DFT results

When hexagonal La6AlSb2 [P-62m] is calculated with r2SCAN meta-GGA, the V/N is 33 Å³/atom.
When the (100) surface of YNbSi [I4/mmm] (3.9 Å film) is calculated with r2SCAN meta-GGA, the avg. NN distance r_NN is 2.671 Å, the z_max − z_min of the slab's atomic positions is 2.239 Å and the shortest interatomic distance is 2.571 Å.
We ran EAM (force field) on orthorhombic FeCo4Pt5 [Pmmm] and found that its bulk modulus is 231 GPa.
When orthorhombic Cu3PS2Se2 [Fmm2] is calculated with DFT (PBEsol), the V/N is 18 Å³/atom.
We ran PET-OMat-S (machine-learned potential) on Te_Sb (next to 4 Ga) in tetragonal ordered In0.2Ga0.8As0.4Sb0.6 [I-4m2] (1 out of 15) and found that its ΔE_sub is -0.2 eV.
When neutral Sb_Ga in monoclinic GaAl5As3Sb3 [Pm] (48-atom supercell, referenced to the pure elements) is calculated with HSE06 hybrid DFT, the defect formation energy is 2.2 eV.
When tetragonal NpPd2Si2 (100) [I4/mmm] (slab thickness = 4.0 Å) is calculated with HSE06 hybrid DFT (remark: not the ground state), the work function Φ is 4.2 eV.
We ran MACE-MPA-0 (machine-learned potential) on neutral V_W (site 3 of 3) in triclinic W2MoN3 [P1] (36-atom supercell, referenced to the pure elements) and found that its defect formation energy is -0.1 eV.
When PdRh3Ni [Cm] is calculated with optPBE-vdW, the calculated energy band gap is 0.0 eV.
We ran HISS on tetragonal MnSi2 (001) [I4/mmm] (slab thickness = 7.3 Å) (remark: doubtful) and found that its work function Φ is 4.5 eV.
When neutral V_N (site 4 of 5) in monoclinic Ta3W5C3N5 [Pm] (32-atom supercell, referenced to the pure elements) is calculated with r2SCAN meta-GGA, the defect formation energy is 0.9 eV.
When Sc_Ca (next to 12 Au and 2 Ca) in hexagonal Ca2Au3Bi [P6/mmm] (1 out of 12) is calculated with DFT (PBEsol), the ΔE_sub is 0.1 eV.